As measured, Al2O3 (α (sapphire), R-3c) has a band gap of 8.8 eV.
Q: What does HSE06 hybrid DFT give for aluminum oxide in P6_3/mmc, hexagonal?
A: The theoretical band gap is 6.25 eV.